{"formula": "A15 Nb3Ga", "xc": "PET-OMAD-S (machine-learned potential)", "E_form [eV per atom]": -0.20}
{"formula": "PbCdSe2", "sg": "P3m1, trigonal", "xc": "DFT-LDA", "E_form [eV per atom]": -0.36}
{"formula": "Fe2Co4ZnSi", "sg": "R-3m, rhombohedral", "xc": "DFT (PBEsol)", "E_form [eV per atom]": -0.27}
{"formula": "CdZn2In2O6", "sg": "R3m", "xc": "DFT (PBE)", "E_form [eV per atom]": -1.34}
{"formula": "Ga5P2As3", "sg": "R3m, rhombohedral", "xc": "SevenNet-l3i5 (machine-learned potential)", "E_form [eV per atom]": -0.37}
{"formula": "CuIn2GeO6", "sg": "P-6m2, hexagonal", "xc": "r2SCAN meta-GGA", "remark": "doubtful: it includes the strain energy of another functional's geometry", "E_form [eV per atom]": -1.47}
{"formula": "B20 RuSi", "xc": "DFT-LDA", "E_form [eV per atom]": -0.70, "experiment": "RuSi (phase not stated): formation enthalpy = -84.098 kJ/mol"}
{"formula": "FeGaO3", "sg": "R32, rhombohedral", "xc": "DFT (PBEsol)", "remark": "not the ground state", "E_form [eV per atom]": -1.49}
{"formula": "ZrTaTi2Si4", "sg": "Pmmm, orthorhombic", "xc": "DFT (PBEsol)", "E_form [eV per atom]": -0.51}
{"formula": "Pr2NiSi2", "sg": "C2/m, monoclinic", "xc": "DFT (PBE)", "E_form [eV per atom]": -0.70}
{"formula": "Hf3ZrNb2N6", "sg": "P3m1, trigonal", "xc": "r2SCAN meta-GGA", "E_form [eV per atom]": -1.72}
{"formula": "PtNiCu2", "sg": "Pmm2, orthorhombic", "xc": "MACE-MPA-0 (machine-learned potential)", "E_form [eV per atom]": -0.06}
{"formula": "Li4TiS3O", "sg": "Cmc2_1, orthorhombic", "xc": "RPBE", "remark": "doubtful: it includes the strain energy of another functional's geometry", "E_form [eV per atom]": -1.55}
{"formula": "CdZn3Te4", "sg": "Cm", "xc": "PET-OMat-S (machine-learned potential)", "E_form [eV per atom]": -0.46}
{"formula": "YAlO3", "sg": "R-3c, rhombohedral", "xc": "MACE-MPA-0 (machine-learned potential)", "E_form [eV per atom]": -3.43, "experiment": "YAlO3 (perovskite, Pnma): formation enthalpy = -1813.4 kJ/mol (298 K)"}
{"formula": "AlB3P4", "sg": "Imm2, orthorhombic", "xc": "PBE+D3(BJ)", "E_form [eV per atom]": 0.25}
{"formula": "Cs2CO3", "sg": "P6_3/mcm, hexagonal", "xc": "DFT (PBEsol)", "E_form [eV per atom]": -1.73, "experiment": "Cs2CO3 (P21/c): formation enthalpy = -1148 kJ/mol (298 K)"}
{"formula": "CaZnO2", "sg": "P-4m2", "xc": "r²SCAN+rVV10", "E_form [eV per atom]": -2.32}
{"formula": "Cr4Sb2O9", "sg": "Pbam", "xc": "PBE+U", "E_form [eV per atom]": -2.02}
{"formula": "AuSn3", "sg": "P4/mmm, tetragonal", "xc": "DFT (PBE)", "E_form [eV per atom]": 0.16}
{"formula": "BiFeO3", "sg": "R3m", "xc": "r2SCAN meta-GGA", "E_form [eV per atom]": -1.48}
{"formula": "LaPd2As2", "sg": "P4/mmm, tetragonal", "xc": "PET-OMat-S (machine-learned potential)", "E_form [eV per atom]": -0.86}
{"formula": "ZrTi3Si2Ge2", "sg": "Pm, monoclinic", "xc": "DFT-LDA", "remark": "doubtful: it includes the strain energy of another functional's geometry", "E_form [eV per atom]": -0.77}
{"formula": "Mg2ZnO3", "sg": "Immm, orthorhombic", "xc": "DFT (PBE)", "E_form [eV per atom]": -2.26}